Simulation summary

## α-Ti [P63/mmc]
r2SCAN meta-GGA results
density of states within about 0.2 eV of the Fermi level: 0.899 states/eV per atom
mean Fermi velocity: 3.169 10⁵ m/s

## Na2CdSn [P63/mmc]
DFT (PBEsol) results
lowest optical phonon at the zone centre (negative if imaginary): 33.49 cm⁻¹

## ordered Hf0.5Ti0.5O2 [P2/c], +1% uniaxial strain along [001]
MACE-MPA-0 (machine-learned potential) results
energy relative to the unstrained cell: 0.809 meV/atom
uniaxial stress, positive in tension: 2.281 GPa

## wurtzite CdSe, -1.6% biaxial strain in the (0001) plane
DFT (PBEsol) results
calculated smallest direct gap: 0.497 eV
measured: unstrained CdSe (P63mc): band gap = 1.8 eV (0 K)

## CuSn2SbF8 [P4mm]
DFT-LDA results
electron effective mass: 2.01 m_e

## CoAg2Al [P3m1]
MACE-MPA-0 (machine-learned potential) results
volume: 15.4 Å³/atom

## AlHO2, two-dimensional (2D) nanosheet
PW91 results
remark: doubtful
ionization potential: 6.12 eV

## NbW2Mo3 [C2/m], +1.6% biaxial strain in the (001) plane
DFT-LDA results
remark: doubtful
energy relative to the unstrained cell: 11.43 meV/atom

## Na2CoNiO4 [Pc]
PBE+U results
volume: 13.9 Å³/atom

## GeSi5N8 [I-4], +3% biaxial strain in the (100) plane
GFN1-xTB (tight binding) results
energy relative to the unstrained cell: 16.45 meV/atom
mean in-plane stress, positive in tension: 8.169 GPa

## KBiO2 [R-3m]
DFT (PBE) results
electron effective mass: 0.35 m_e

## hexagonal BN, -2% biaxial strain in the (0001) plane
HSE06@PBE results
calculated band gap: 4.98 eV
measured: unstrained BN (hexagonal, P63/mmc): band gap = 6.4 eV (approximate)

## L10 FeNi [P4/mmm], +2% biaxial strain in the (001) plane
AM05 results
remark: without LO-TO splitting
highest zone-center phonon: 307 cm-1

## InGa4AsSb4 [R3m]
DFT (PBEsol) results
lattice constant a: 4.319 Å
lattice constant c: 53.06 Å
density: 5.554 g/cm³
mean distance to the nearest neighbour: 2.629 Å
shortest distance from As to its first shell of neighbours: 2.587 Å
longest distance from As to its first shell of neighbours: 2.630 Å

## HfWTi2C4 [C2/m], +5.4% shear strain between [100] and [010]
r2SCAN meta-GGA results
density of states within about 0.2 eV of the Fermi level: 0.289 states/eV per atom
energy relative to the unstrained cell: 22.49 meV/atom
shear stress: 12.51 GPa

## ordered Hf0.5Ti0.5Si2 [F222]
RPBE results
volume: 15.5 Å³/atom